transition-state theory on ωB97M(2)//PBE0-D3(BJ) predicts that the gas-phase reaction AlH2(nPr) → AlH3 + propene (remark: not checked against measurements; the saddle lies below the separated products) has a log10 of the HPL rate constant k∞ in s⁻¹ at 200 °C of -0.1, a log10 of the HPL rate constant k∞ in s⁻¹ at 300 °C of 2.2 and a log10 of the HPL rate constant k∞ in s⁻¹ at 400 °C of 3.8. transition-state theory on ωB97M-V//PBE0-D3(BJ) gives the gas-phase reaction InEt3 → InHEt2 + C2H4 (remark: not checked against measurements) a log10 of the HPL rate constant k∞ in s⁻¹ at 200 °C of -3.8, a log10 of the HPL rate constant k∞ in s⁻¹ at 300 °C of -0.9 and a log10 of the HPL rate constant k∞ in s⁻¹ at 400 °C of 1.1. transition-state theory on PBE0-D3(BJ) predicts that the gas-phase reaction InMe2(NHEt) → InHMe2 + HN=CHMe (remark: not checked against measurements) has a log10 of the HPL rate constant k∞ in s⁻¹ at 200 °C of -1.4, a log10 of the HPL rate constant k∞ in s⁻¹ at 300 °C of 1.1 and a log10 of the HPL rate constant k∞ in s⁻¹ at 400 °C of 2.9. transition-state theory on PBE0-D3(BJ) predicts that the gas-phase reaction B(nPr)Cl2 → BHCl2 + propene (remark: not checked against measurements) has a log10 of the HPL rate constant k∞ in s⁻¹ at 200 °C of -4.2, a log10 of the HPL rate constant k∞ in s⁻¹ at 300 °C of -1.2 and a log10 of the HPL rate constant k∞ in s⁻¹ at 400 °C of 1.0. transition-state theory on r2SCAN-D4//PBE0-D3(BJ) gives the gas-phase reaction Ta(NEt)(OtBu)3 → Ta(NEt)(OH)(OtBu)2 + Me2C=CH2 (remark: not checked against measurements) a log10 of the HPL rate constant k∞ in s⁻¹ at 200 °C of -9.9, a log10 of the HPL rate constant k∞ in s⁻¹ at 300 °C of -5.7 and a log10 of the HPL rate constant k∞ in s⁻¹ at 400 °C of -2.8. transition-state theory on ωB97M(2)//PBE0-D3(BJ) gives the gas-phase reaction TeH(NCO) → Te + HNCO (remark: not checked against measurements; the products need a change of spin) a log10 of the HPL rate constant k∞ in s⁻¹ at 200 °C of -5.8, a log10 of the HPL rate constant k∞ in s⁻¹ at 300 °C of -2.4 and a log10 of the HPL rate constant k∞ in s⁻¹ at 400 °C of -0.1. transition-state theory on CCSD(T)//PBE0-D3(BJ) gives the gas-phase reaction B(NEt2)3 → B(NHEt)(NEt2)2 + C2H4 (remark: not checked against measurements) a log10 of the HPL rate constant k∞ in s⁻¹ at 200 °C of -19.0, a log10 of the HPL rate constant k∞ in s⁻¹ at 300 °C of -13.3 and a log10 of the HPL rate constant k∞ in s⁻¹ at 400 °C of -9.2. transition-state theory on CCSD(T)//PBE0-D3(BJ) gives the gas-phase reaction SeH(NHMe) → Se + MeNH2 (remark: not checked against measurements; the products need a change of spin) a log10 of the HPL rate constant k∞ in s⁻¹ at 200 °C of -3.0, a log10 of the HPL rate constant k∞ in s⁻¹ at 300 °C of -0.2 and a log10 of the HPL rate constant k∞ in s⁻¹ at 400 °C of 1.8. transition-state theory on r2SCAN-D4//PBE0-D3(BJ) predicts that the gas-phase reaction Nb(NEtMe)5 → NbH(NEtMe)4 + MeN=CHMe (remark: not checked against measurements) has a log10 of the HPL rate constant k∞ in s⁻¹ at 200 °C of -2.1, a log10 of the HPL rate constant k∞ in s⁻¹ at 300 °C of 0.6 and a log10 of the HPL rate constant k∞ in s⁻¹ at 400 °C of 2.5. transition-state theory on PBE0-D3(BJ) gives the gas-phase reaction Hf(NMe2)3(StBu) → Hf(NMe2)3(SH) + Me2C=CH2 (remark: not checked against measurements) a log10 of the HPL rate constant k∞ in s⁻¹ at 200 °C of -8.7, a log10 of the HPL rate constant k∞ in s⁻¹ at 300 °C of -4.6 and a log10 of the HPL rate constant k∞ in s⁻¹ at 400 °C of -1.8. transition-state theory on CCSD(T)//PBE0-D3(BJ) gives the gas-phase reaction TeH(OEt) → Te + EtOH (remark: not checked against measurements; the products need a change of spin) a log10 of the HPL rate constant k∞ in s⁻¹ at 200 °C of -4.2, a log10 of the HPL rate constant k∞ in s⁻¹ at 300 °C of -1.2 and a log10 of the HPL rate constant k∞ in s⁻¹ at 400 °C of 0.9. transition-state theory on r2SCAN-D4//PBE0-D3(BJ) gives the gas-phase reaction BCl2(NHiPr) → BHCl2 + HN=CMe2 (remark: not checked against measurements; the saddle lies below the separated products) a log10 of the HPL rate constant k∞ in s⁻¹ at 200 °C of -10.3, a log10 of the HPL rate constant k∞ in s⁻¹ at 300 °C of -6.1 and a log10 of the HPL rate constant k∞ in s⁻¹ at 400 °C of -3.2. transition-state theory on ωB97M(2)//PBE0-D3(BJ) predicts that the gas-phase reaction GeMe3(NEtMe) → GeMe3(NHMe) + C2H4 (remark: not checked against measurements) has a log10 of the HPL rate constant k∞ in s⁻¹ at 200 °C of -15.6, a log10 of the HPL rate constant k∞ in s⁻¹ at 300 °C of -10.6 and a log10 of the HPL rate constant k∞ in s⁻¹ at 400 °C of -7.0. transition-state theory on r2SCAN-D4//PBE0-D3(BJ) gives the gas-phase reaction BH2(NEt2) → BH + HNEt2 (remark: not checked against measurements; the saddle lies below the separated products; the program warned about an electronic state) a log10 of the HPL rate constant k∞ in s⁻¹ at 200 °C of -39.9, a log10 of the HPL rate constant k∞ in s⁻¹ at 300 °C of -29.8 and a log10 of the HPL rate constant k∞ in s⁻¹ at 400 °C of -22.7. transition-state theory on ωB97M-V//PBE0-D3(BJ) predicts that the gas-phase reaction Si(NHEt)(OMe)3 → Si(NH2)(OMe)3 + C2H4 (remark: not checked against measurements) has a log10 of the HPL rate constant k∞ in s⁻¹ at 200 °C of -20.1, a log10 of the HPL rate constant k∞ in s⁻¹ at 300 °C of -14.3 and a log10 of the HPL rate constant k∞ in s⁻¹ at 400 °C of -10.1. transition-state theory on ωB97M-V//PBE0-D3(BJ) predicts that the gas-phase reaction Sr(OtBu)2 → Sr(OH)(OtBu) + Me2C=CH2 (remark: not checked against measurements) has a log10 of the HPL rate constant k∞ in s⁻¹ at 200 °C of -15.3, a log10 of the HPL rate constant k∞ in s⁻¹ at 300 °C of -10.3 and a log10 of the HPL rate constant k∞ in s⁻¹ at 400 °C of -6.8. transition-state theory on ωB97M(2)//PBE0-D3(BJ) predicts that the gas-phase reaction Zr(MeCp)(OtBu)3 → Zr(MeCp)(OH)(OtBu)2 + Me2C=CH2 (remark: not checked against measurements) has a log10 of the HPL rate constant k∞ in s⁻¹ at 200 °C of -14.6, a log10 of the HPL rate constant k∞ in s⁻¹ at 300 °C of -9.7 and a log10 of the HPL rate constant k∞ in s⁻¹ at 400 °C of -6.3. transition-state theory on PBE0-D3(BJ) gives the gas-phase reaction ZnMe(NHEt) → ZnHMe + HN=CHMe (remark: not checked against measurements) a log10 of the HPL rate constant k∞ in s⁻¹ at 200 °C of -5.3, a log10 of the HPL rate constant k∞ in s⁻¹ at 300 °C of -2.0 and a log10 of the HPL rate constant k∞ in s⁻¹ at 400 °C of 0.3. transition-state theory on ωB97M(2)//PBE0-D3(BJ) predicts that the gas-phase reaction Mo(NtBu)2(NMe2)2 → Mo(NtBu)2H(NMe2) + MeN=CH2 (remark: not checked against measurements) has a log10 of the HPL rate constant k∞ in s⁻¹ at 200 °C of -7.6, a log10 of the HPL rate constant k∞ in s⁻¹ at 300 °C of -4.0 and a log10 of the HPL rate constant k∞ in s⁻¹ at 400 °C of -1.5. transition-state theory on CCSD(T)//PBE0-D3(BJ) predicts that the gas-phase reaction Ag(OEt) → AgH + MeCHO (remark: not checked against measurements) has a log10 of the HPL rate constant k∞ in s⁻¹ at 200 °C of 0.7, a log10 of the HPL rate constant k∞ in s⁻¹ at 300 °C of 2.9 and a log10 of the HPL rate constant k∞ in s⁻¹ at 400 °C of 4.5. transition-state theory on ωB97M-V//PBE0-D3(BJ) predicts that the gas-phase reaction BiH2(SH) → BiH + H2S (remark: not checked against measurements; the products need a change of spin) has a log10 of the HPL rate constant k∞ in s⁻¹ at 200 °C of -0.8, a log10 of the HPL rate constant k∞ in s⁻¹ at 300 °C of 1.7 and a log10 of the HPL rate constant k∞ in s⁻¹ at 400 °C of 3.4. transition-state theory on ωB97M-V//PBE0-D3(BJ) predicts that the gas-phase reaction ZrCp2(NMe2)2 → ZrCp2H(NMe2) + MeN=CH2 (remark: not checked against measurements) has a log10 of the HPL rate constant k∞ in s⁻¹ at 200 °C of -9.3, a log10 of the HPL rate constant k∞ in s⁻¹ at 300 °C of -5.4 and a log10 of the HPL rate constant k∞ in s⁻¹ at 400 °C of -2.7. transition-state theory on ωB97M(2)//PBE0-D3(BJ) gives the gas-phase reaction Zr(nBu)(NMe2)3 → ZrH(NMe2)3 + C4H8 (C4H8: 1-butene) (remark: not checked against measurements) a log10 of the HPL rate constant k∞ in s⁻¹ at 200 °C of -1.7, a log10 of the HPL rate constant k∞ in s⁻¹ at 300 °C of 0.8 and a log10 of the HPL rate constant k∞ in s⁻¹ at 400 °C of 2.6. transition-state theory on PBE0-D3(BJ) predicts that the gas-phase reaction Hf(OMe)3(OtBu) → Hf(OH)(OMe)3 + Me2C=CH2 (remark: not checked against measurements) has a log10 of the HPL rate constant k∞ in s⁻¹ at 200 °C of -14.0, a log10 of the HPL rate constant k∞ in s⁻¹ at 300 °C of -9.2 and a log10 of the HPL rate constant k∞ in s⁻¹ at 400 °C of -5.7. transition-state theory on r2SCAN-D4//PBE0-D3(BJ) gives the gas-phase reaction Lu(OiPr)3 → LuH(OiPr)2 + Me2CO (remark: not checked against measurements; the saddle lies below the separated products) a log10 of the HPL rate constant k∞ in s⁻¹ at 200 °C of -5.0, a log10 of the HPL rate constant k∞ in s⁻¹ at 300 °C of -0.8 and a log10 of the HPL rate constant k∞ in s⁻¹ at 400 °C of 2.2. transition-state theory on CCSD(T)//PBE0-D3(BJ) predicts that the gas-phase reaction BMe2(nBu) → BHMe2 + C4H8 (C4H8: 1-butene) (remark: not checked against measurements) has a log10 of the HPL rate constant k∞ in s⁻¹ at 200 °C of -2.5, a log10 of the HPL rate constant k∞ in s⁻¹ at 300 °C of 0.1 and a log10 of the HPL rate constant k∞ in s⁻¹ at 400 °C of 2.0. transition-state theory on ωB97M(2)//PBE0-D3(BJ) gives the gas-phase reaction Sc(OEt)3 → Sc(OH)(OEt)2 + C2H4 (remark: not checked against measurements) a log10 of the HPL rate constant k∞ in s⁻¹ at 200 °C of -17.8, a log10 of the HPL rate constant k∞ in s⁻¹ at 300 °C of -12.3 and a log10 of the HPL rate constant k∞ in s⁻¹ at 400 °C of -8.5. transition-state theory on ωB97M(2)//PBE0-D3(BJ) gives the gas-phase reaction Sb(OEt)3 → SbH(OEt)2 + MeCHO (remark: not checked against measurements) a log10 of the HPL rate constant k∞ in s⁻¹ at 200 °C of -8.2, a log10 of the HPL rate constant k∞ in s⁻¹ at 300 °C of -4.5 and a log10 of the HPL rate constant k∞ in s⁻¹ at 400 °C of -1.9. transition-state theory on ωB97M-V//PBE0-D3(BJ) predicts that the gas-phase reaction Si(iPr)4 → SiH(iPr)3 + propene (remark: not checked against measurements) has a log10 of the HPL rate constant k∞ in s⁻¹ at 200 °C of -26.7, a log10 of the HPL rate constant k∞ in s⁻¹ at 300 °C of -19.6 and a log10 of the HPL rate constant k∞ in s⁻¹ at 400 °C of -14.6. transition-state theory on CCSD(T)//PBE0-D3(BJ) predicts that the gas-phase reaction Ge(nPr)4 → GeH(nPr)3 + propene (remark: not checked against measurements) has a log10 of the HPL rate constant k∞ in s⁻¹ at 200 °C of -27.0, a log10 of the HPL rate constant k∞ in s⁻¹ at 300 °C of -19.8 and a log10 of the HPL rate constant k∞ in s⁻¹ at 400 °C of -14.8. transition-state theory on ωB97M-V//PBE0-D3(BJ) gives the gas-phase reaction P(NHtBu)3 → P(NH2)(NHtBu)2 + Me2C=CH2 (remark: not checked against measurements) a log10 of the HPL rate constant k∞ in s⁻¹ at 200 °C of -18.0, a log10 of the HPL rate constant k∞ in s⁻¹ at 300 °C of -12.5 and a log10 of the HPL rate constant k∞ in s⁻¹ at 400 °C of -8.6. transition-state theory on r2SCAN-D4//PBE0-D3(BJ) predicts that the gas-phase reaction ZnH(SMe) → Zn + MeSH (remark: not checked against measurements) has a log10 of the HPL rate constant k∞ in s⁻¹ at 200 °C of -12.8, a log10 of the HPL rate constant k∞ in s⁻¹ at 300 °C of -8.2 and a log10 of the HPL rate constant k∞ in s⁻¹ at 400 °C of -5.0.